Computed values

Formula, Symmetry, Case, Theory, Result
In4GeS3, I4/mmm, "(100) surface, 13.9 Å film", r2SCAN, DOS within ~0.2 eV of EF 0.239 states/eV per atom
Zn2In3, #127, -, r2SCAN+SOC, DOS within ~0.2 eV of EF 0.388 states/eV per atom
Ti4RhPd, P4/mmm, "(101) surface, 11.6 Å film", PBEsol, DOS within ~0.2 eV of EF 0.863 states/eV per atom
Mn2Fe2Co, #69, "(010) surface plane, film 5.9 angstroms in thickness", HSE06, DOS within ~0.2 eV of EF 0.352 states/eV per atom; spin polarization near the Fermi level -33.24 %; maximum local spin moment 3.800 Bohr magnetons
MgLaNi2Ga2, #164, "(11-20) surface plane, film 8.4 angstroms in thickness", LDA, DOS within ~0.2 eV of EF 0.776 states/eV per atom
IrCu3, P4/nmm, -, PBEsol, DOS within ~0.2 eV of EF 0.433 states/eV per atom; arithmetic mean of the Voigt and Reuss shear moduli 89.25 GPa; Young's modulus (Voigt–Reuss–Hill average) 233.2 GPa; c11 341.9 GPa; c12 139.4 GPa; c13 169.1 GPa
Nb2Si, #140, "(101) surface plane, film 3.9 angstroms in thickness", HSE12s, DOS within ~0.2 eV of EF 0.678 states/eV per atom
HfInSe2, #160, "(11-20) surface plane, film 5.4 angstroms in thickness", r2SCAN, DOS within ~0.2 eV of EF 0.296 states/eV per atom